Calculated properties

Within optB88-vdW//rev-vdW-DF2, MoOCl4 on silicon-terminated tetragonal MoSi2(112) with a pre-existing N(CH3)2 coverage of 3.2 per nm² (cell cross-section 1.24 nm^2) (remark: the same calculation in rev-vdW-DF2 missed its lab check on clean surfaces) is found to have an adsorption energy, with more negative values meaning stronger binding of -2.78 eV.

An O atom (neighbours Ga at 1.85 Å (which has 4 O), Ga at 1.88 Å (5 O), Zn at 1.95 Å (4 O)) in amorphous oxide of Ga and Zn in the atomic ratio 1:1 (defect-free quenched configuration #1, spectral broadening 1 eV, measured ZnO peak used as the energy calibration standard) was studied in LAK with a full core hole on r2SCAN geometries (remark: not checked against measurements; a learned potential made the glass), where its cross section at the 1st of 3 maxima in the O K-edge NEXAFS spectrum equals 0.99 Mb, its O K-edge XAS intensity at the top of peak 2 of 3 (as a cross section) equals 1.22 Mb and its absolute height of the 3rd of 3 oxygen K-edge absorption peaks equals 0.73 Mb.

Within PBEsol, perovskite BaTiO3 with 1 Mg for Ti and 1 O vacancy in 8 formula units (lowest arrangement found, stress-free, space group Cm, pseudocubic axes a ≤ b ≤ c, single domain at 0 K and fixed strain) (remark: the same calculation in r2SCAN+rVV10 missed its lab check; seems to include a switch that may be irreversible; the cell is polar, so this may be a frozen ferroelectric's response) is found to have a b-axis relative permittivity between −1 and +1 MV/cm of 182, a polarization change ΔP along b under a field of 1 MV/cm applied in the stiffer sense of 5.52 μC/cm2, a stored energy density at 1 MV/cm along the b axis for the stiffer field polarity of 2.43 J/cm³, an induced polarization ΔP at E = 1 MV/cm in the more polarizable sense of b of 26.60 μC/cm2 and an energy-storage density W at E = 1 MV/cm (E ∥ b, softer polarity) of 2.47 J/cm³.

Within RPBE on rescaled rev-vdW-DF2 geometries, the P_Si defect 0.7 Å beneath the Si/Ti-terminated (210) surface of TiSi (setting with a > c > b) (remark: the same calculation in rev-vdW-DF2 missed its lab check on pure metals) is found to have a formation energy of substitutional P at the Si site relative to PH3(g) − 3/2 H2(g) and Si(s) of -0.52 eV and an impurity segregation energy, E(this site) − E(same site type 5.0 Å deep) of -0.23 eV.

An O atom (bonded to 2 In and 1 Ga; 3.78 Å from the defect) at an O vacancy holding two H (charge +2; as one H on metal and a hydroxyl; the missing O was bonded to 4 In; nearest metals In at 2.2 Å, In at 2.2 Å, In at 2.2 Å, In at 2.7 Å and In at 3.8 Å) in amorphous oxide of In and Ga in the atomic ratio 3:1 was studied in LAK on r2SCAN geometries (remark: such values missed their lab check; a learned potential made the glass), where its nuclear quadrupole coupling constant C_Q of ¹⁷O equals 4.98 MHz.

Within RPBE//r2SCAN+rVV10, initially bare bixbyite Y2O3(111), after replacing 0.5 O per nm² by S (1.94 nm² cell) is found to have a ΔE_vac vs. the unmodified surface (referenced to the potential deep in the slab) of 0.33 eV.

Within CCSD(T)//ωB97X-D3(BJ), the gas-phase dissociative ionization e⁻ + BMe2(StBu) → BMe2 + StBu⁺ (rearranged) + 2 e⁻ (remark: not checked against measurements) is found to have a thermochemical onset at 0 K of 10.99 eV.

Within r2SCAN+rVV10//rev-vdW-DF2, CH3CHCH* → CH2CHCH* + H* on the Al-terminated NiAl(100) surface (remark: the same calculation in rev-vdW-DF2 missed its lab check) is found to have an activation energy from the adsorbed reactant of 1.03 eV.

Within DD-PBE0 on r2SCAN geometries, an extra Ru atom in amorphous La2Hf2O7 (Fermi level at mid-gap) (remark: not checked against measurements; a learned potential made the glass) is found to have a charge state with the lowest formation energy of 2 e.

Within r²SCAN, a Rh dopant on an Al site in Al3As4In in #215 (ordered alloy) (remark: this charge state isn't settled) is found to have a net atomic charge of Rh from Bader analysis, defect charge state 0 of -0.06 e and a net atomic charge of Rh from Bader analysis, defect charge state -1 of 0.04 e.

An O atom (neighbours Ga at 1.83 Å (which has 4 O), Ga at 1.88 Å (4 O), Ga at 1.94 Å (3 O); 3.88 Å from the defect) at an O vacancy holding one H (charge -1; as H on metal; the missing O was bonded to 2 Ga and 2 Zn; nearest metals Ga at 1.6 Å, Ga at 2.1 Å, Zn at 2.4 Å, Zn at 3.3 Å and Zn at 3.4 Å) in amorphous oxide of Ga and Zn in the atomic ratio 2:1 was studied in r2SCAN ΔSCF (remark: not checked against measurements; a learned potential made the glass; metals trap two of the electrons; includes a lasting rearrangement of the glass; without the cell's charged background, about 0.2 eV higher per unit of positive charge), where its oxygen 1s core-level binding energy minus its mean value in the film without defects equals -0.15 eV.

Within HSE06, an O–Mg defect pair (O_C–Mg_C) in cubic diamond (C) (charge -1, spin 1/2, about Cs symmetry, nucleus: C with 4 C at 1.48 to 1.55 Å, 1.48 Å from the atom with the most spin, mean of 2 alike) is found to have a smallest-magnitude principal value of the ¹³C hyperfine tensor of -24.4 MHz, an intermediate-magnitude principal value of the ¹³C hyperfine tensor of -27.4 MHz, a ¹³C hyperfine tensor eigenvalue with the largest absolute value of -29.1 MHz and a core spin-polarisation contribution to the ¹³C Fermi contact term of 2.91 MHz.

the wet-etch step in which H2O2 cleaves the Ga-N bond of GaF2(H2O)-NHGa(OH)2(H2O), a cluster representing GaN, in water without breaking its own O-O bond (explicit solvation by 3 further H2O, 1 mol dm⁻³ etchant, mechanism in which the metal first coordinates the new ligand) was studied in PBE0-D3(BJ)/SMD//B3LYP-D4 (remark: this method missed its lab check; the change with temperature is unreliable; the metal has fewer neighbors than in many solids, so may react far more easily than its film; the metal may hold too few waters; ωB97M-V's barriers on metals are below measured ones; forms with a further bridge, which can be much lower, were left out), where its log10 of the per-bond transition state theory rate in s⁻¹ at 80 °C in 1 M etchant equals 0.1.

the decomposition of chemisorbed or physisorbed SiFI2 to surface-bound SiFI and I on Co/Si-terminated CoSi2(110) was studied in rev-vdW-DF2, where its TS Si···I distance (bond cleavage) equals 3.54 Å, its absolute value of the transition-state imaginary frequency, frozen slab equals 12 1/cm, its Q_ads^TS (Bader, net) equals -0.09 e and its ΔE_ZPE‡ for the forward reaction equals 0.00 eV.

Within rev-vdW-DF2, Al_5 on OH-covered monoclinic HfO2(-111) (terminal OH: 2.3 nm⁻², bridging OH: 2.3 nm⁻²) (prior to any reaction with the substrate) (remark: the same calculation in r2SCAN+rVV10 missed its lab check) is found to have a heaped or upright form energy, taken relative to the flat-lying form of -0.84 eV.

Within r2SCAN+rVV10, the etch step Br2(g) → Br (on a further H) + Br (on the site's own Ge and its neighbour Ge), with the surface's Ge-Ge (the named bond) and Ge-H parted, which frees HBr (the first reaction of Br2 near the Ge-Ge dimer bond of (*Ge)2(*GeH)GeBr) on dimerized Ge(100)-(2×1) with one terminal Ge-H bond per dimer atom (supercell cross-section 1.28 nm²) is found to have a zero-point contribution to the activation barrier measured from the adsorbed reactant of -0.01 eV, a zero-point vibrational energy (ZPVE) contribution to the transition state energy relative to isolated reactants of 0.00 eV, a ΔZPE_ads (before reaction) of 0.01 eV and a ΔZPE_rxn (separated reactants → product) of 0.02 eV.

Within r²SCAN, a substitutional chlorine impurity (Cl_O) in amorphous InGaZnO4 (fourfold O site in the pristine host, with Ga at 1.83 Å and In at 2.11, 2.18 and 2.27 Å) (remark: a learned potential made the glass; not checked against measurements; one site in one model; a lower form of another sort isn't counted) is found to have a Fermi level, counted upwards from the conduction band minimum, at which the ion takes two electrons and parts into a neutral O vacancy and a distant ion (charge +1) of -0.19 eV.

A Ga atom (bonded to 4 O; 1.99 Å from the defect) at an O vacancy (charge +2; the missing O was bonded to 2 In and 1 Ga; nearest metals Ga at 2.0 Å, In at 2.3 Å, In at 2.6 Å, Ga at 2.9 Å and Ga at 3.7 Å) in amorphous oxide of In and Ga in the atomic ratio 2:1 was studied in LAK on r2SCAN geometries (remark: such values missed their lab check; a learned potential made the glass), where its ⁷¹Ga quadrupolar coupling constant C_Q equals -13.5 MHz.

The band of the antisymmetric Ga-F stretch of F bonded to two Ga (4 modes per cell) on fluorinated β-Ga2O3(010), with 2.9 terminal F and 8.7 bridging F per nm² (supercell cross-section 1.4 nm²) was studied in PBEsol (remark: not checked against measurements; rough, from few k-points), where its IR band intensity per simulation cell (sum over both field directions parallel to the surface) equals 420 km/mol.

Within optB88-vdW//rev-vdW-DF2, MoF6(ads) → MoF5(ads) + F(ads) on Mo3Si(110) (Si termination, Mo precoverage 17.7 nm⁻²) (cell cross-section 1.35 nm^2) (remark: the same calculation in rev-vdW-DF2 missed its lab check on clean surfaces' barriers; no saddle, as the path falls straight to the products) is found to have a highest energy on the proposed pathway, relative to the vapour-phase reactant of -5.67 eV.

Within r²SCAN, a Zn atom (bonded to 4 O; 2.97 Å from the defect) at an O vacancy (charge +2; the missing O was bonded to 2 In and 1 Ga; nearest metals In at 1.7 Å, Ga at 2.1 Å, In at 2.5 Å, Ga at 2.8 Å and Zn at 3.0 Å) in amorphous indium gallium zinc oxide with an atomic ratio of In:Ga:Zn = 2:3:1 (remark: such values missed their lab check; a learned potential made the glass; includes a lasting rearrangement of the glass) is found to have a ⁶⁷Zn NQCC (C_Q) of 28.1 MHz and an asymmetry parameter of the nuclear quadrupole interaction of 0.64.

Within ωB97X-D3(BJ), the gas-phase oxidative addition Ru(Me-amd)2(CO) + N2H4 → Ru(Me-amd)2(NH2)2(CO) (Me-amd: N,N'-dimethylacetamidinate) (remark: a species has a lower, rearranged form) is found to have a d(N–N) of the cleaved bond in the product of 2.75 Å, a product Mayer bond order (MBO) for the broken N–N bond of 0.00, a ruthenium–nitrogen separation, shorter new bond in the product of 1.96 Å, a MBO of the shorter newly formed Ru–N bond in the product of 1.04, a Ru-N distance of the longer new bond in the product of 2.07 Å and a MBO(Ru-N), longer new bond, product of 0.89.

Within HSE06-D3(BJ)//r2SCAN+rVV10, the reaction O-H* + SiH2Cl2 → O-SiH2Cl* + HCl (first ligand exchange) on hydroxylated bixbyite In2O3(111), with 3.4 bridging OH per nm² (slab area 1.78 nm² per cell) (remark: not checked against measurements; includes a rearrangement of the surface) is found to have a binding energy of the reactant to the surface (negative if bound) of -1.84 eV.

H2(ads) on (Al,Rh)-terminated RhAl(110) with H preadsorbed at 13.8 nm⁻² (cell cross-section 1.01 nm^2) was studied in r2SCAN+rVV10//rev-vdW-DF2 (remark: the same calculation in rev-vdW-DF2 missed its lab check on clean surfaces; it may split as it lands; it binds differently on the clean surface), where its coverage-induced change in adsorption energy from the clean surface (positive if weaker) equals 0.66 eV.

An O atom (bonded to 1 In and 2 Ga; 2.98 Å from the defect) at an O vacancy (charge 0; the missing O was bonded to 4 In; nearest metals In at 1.8 Å, In at 1.9 Å, In at 2.3 Å, In at 2.8 Å and Zn at 3.8 Å) in amorphous indium gallium zinc oxide with an atomic ratio of In:Ga:Zn = 3:1:1 was studied in LAK on r2SCAN geometries (remark: such values missed their lab check; a learned potential made the glass; the structure isn't a minimum in HSE06; includes a lasting rearrangement of the glass), where its nuclear quadrupole coupling constant C_Q of ¹⁷O equals 5.14 MHz.

Within HSE06, an O atom (bonded to 2 Si at 1.64 Å with an angle of 124°; 2.7 Å from the defect's centre; 3.6 Å into the amorphous SiO2 from the interface) at a Si dangling bond (backed by three O) with added OH (charge 0; 4.5 Å into the amorphous SiO2 from the interface) in a stack of SiO2 on Si(110) (remark: one small model of the interface) is found to have a ground-state intrinsic atomic orbital charge q_IAO of O of -0.91 e.

Ti substituting for Cu at the coincidence interface of Al-terminated θ-CuAl2(001) with O-terminated α-quartz SiO2(0001) (1.08 nm² of interface per solute atom, surface cell ratio 3:5, relative rotation 15°, residual SiO2 strain 3.5% / -0.4%) was studied in r²SCAN (remark: this method missed its lab check; an idealized interface, with no sites tried inside the SiO2; the partner has distorted; may depend strongly on the coverage; the conductor would break within itself first; the fracture surfaces are metastable; the bare oxygen-rich face may have a lower form), where its Rice-Wang ΔW_sep per solute, solute retained on the cleaved CuAl2 surface (< 0 embrittling) equals 0.47 eV and its shift in the work of separation per unit interface area due to segregation, for cleavage leaving the solute on CuAl2 equals 0.07 J/m2.

the CH3O* → HCHO* + H* step on a η2-CuAl(001) slab with Al/Cu termination, Miller indices referred to axes b < c < a was studied in harmonic transition-state theory on rev-vdW-DF2 (remark: this method missed its lab check on barriers), where its base-10 logarithm of the forward reaction rate constant in s⁻¹ at 200 °C equals -0.7, its base-10 logarithm of the forward reaction rate constant in s⁻¹ at 300 °C equals 1.6, its base-10 logarithm of the forward reaction rate constant in s⁻¹ at 400 °C equals 3.2 and its log10 of the reverse rate constant in s⁻¹ at 300 °C, per site at unit coverages equals 3.9.

fluorine interstitial (F_i) in a-In-Ga-Zn-O with In:Ga:Zn = 5:1:6 (site mean) was studied in HSE06 (relaxed in HSE06) (remark: a learned potential made the glass; not checked against measurements; a lower hop is often missed; one hop doesn't show how mobile it is), where its lowest single-hop migration barrier of F, charge -1 equals 0.92 eV.

A Ta atom (bonded to 4 N, and to O of the surface) of intact adsorbed Ta(NtBu)(NMe2)3 on hydroxylated alpha-phase Al2O3 (0001) with 15.3 × 10¹⁴ bridging OH groups per cm² (areal coverage of 0.73 per square nanometer) was studied in PBEsol ΔSCF on r2SCAN+rVV10 geometries (remark: not checked against measurements; less sure for a transition metal in a compound), where its core-level Ta 4f7/2 binding-energy shift (relative to Ta bonded to 4 N in gaseous Ta(NtBu)(NMe2)3) equals -0.53 eV.

the reaction SiH3Cl* → SiH3* + Cl* on Si-terminated IrSi(011) (axes b < a < c) precovered with 2.5 CH2CHCH2 per nm² (cell cross-section 1.57 nm^2) was studied in rev-vdW-DF2 (remark: the saddle has no imaginary mode on a rigid slab; the layer rearranges into a higher form than its reference, and a lower one may exist; the saddle is mainly another motion than the bond's breaking; further bonds break past the saddle), where its TS Si···Cl distance (bond cleavage) equals 2.10 Å, its Q_ads^TS (Bader, net) equals 0.01 e and its ΔE_ZPE‡ for the forward reaction equals -0.03 eV.

a wurtzite-phase Al0.67Sc0.33N(0001) layer between two molybdenum (110) contacts held at the same potential (8 cation planes thick, ordered alloy with zigzag chains of the rarer cation, bcc Mo strained to fit the film, abrupt single-domain model, with Al in place of all the outermost cations at its top interface, polarized away from the top interface) was studied in TASK on r2SCAN+rVV10 geometries (remark: not checked against measurements), where its out-of-plane electric field in the film (negative when opposite to the polarization) equals 2.6 MV/cm.